Computed values

Sc3Al [Pm-3m, no. 221] | LDA | bulk modulus: 69 GPa